First-principles data

formula & functional & remark & dissociation energy at 0 K [eV] \\
\hline
reaction GaH$_{2}$I⁺(g) → GaHI(g) + H⁺(g) & ωB97M-V//ωB97X-D3(BJ) & not checked against measurements & 7.49 \\